| crystal | symmetry | case | method | remark | a$_{iso}$ for calcium-43 [MHz] | anisotropic ⁴³Ca hyperfine constant b (A∥ = a + 2b) [MHz] |
|---|---|---|---|---|---|---|
| beta-Ga$_{2}$O$_{3}$ | - | $\mathrm{Vac_{O}}$–$\mathrm{Ca_{Ga}}$, charge 0, spin 1/2, on the O site with 3 Ga at a mean 1.91 Å and the Ga site with 6 O at a mean 2.00 Å, about C1 symmetry, nucleus: Ca with 5 O at 2.14 to 2.31 Å, part of the defect, 3.21 Å from the atom with the most spin | hybrid DFT (HSE06) | this charge is never the stable one; the isotropic part lacks core polarization | -27.5 | -3.09 |
| baddeleyite (ZrO$_{2}$) | - | $\mathrm{Si_{Zr}}$–$\mathrm{Ca_{Zr}}$, charge -1, spin 1/2, about C1 symmetry, nucleus: Ca with 7 O at 2.19 to 2.61 Å, part of the defect, 4.69 Å from the atom with the most spin | DD-PBE0 on HSE06 geometries | this charge is never the stable one; the isotropic part lacks core polarization | -1.17 | -0.59 |
| monoclinic HfO$_{2}$ | - | $\mathrm{Si_{Hf}}$–$\mathrm{Ca_{Hf}}$, charge -1, spin 1/2, about C1 symmetry, nucleus: Ca with 7 O at 2.19 to 2.78 Å, part of the defect, 2.78 Å from the atom with the most spin | r²SCAN on HSE06 geometries | this charge is never the stable one; the isotropic part lacks core polarization | -1.71 | -0.48 |
| cubic Y$_{2}$O$_{3}$ | Ia-3, cubic | $\mathrm{Ca_{Y}}$–$\mathrm{Al_{Y}}$, charge 0, spin 1/2, on the Y site with 6 O at a mean 2.28 Å and the Y site with 6 O at a mean 2.28 Å, about C1 symmetry, nucleus: Ca with 6 O at 2.33 to 2.55 Å, part of the defect, 2.37 Å from the atom with the most spin | hybrid DFT (HSE06) | a lower, rearranged state exists; the isotropic part lacks core polarization | 2.59 | -0.16 |
| α-Al$_{2}$O$_{3}$ | R-3c, rhombohedral | $\mathrm{Ca_{Al}}$–$\mathrm{C_{O}}$, charge -1, spin 1, about C1 symmetry, nucleus: Ca with 5 O at 2.07 to 2.34 Å and 1 C at 2.34 Å, part of the defect, 2.34 Å from the atom with the most spin | hybrid DFT (HSE06) | the isotropic part lacks core polarization | -16.2 | -3.09 |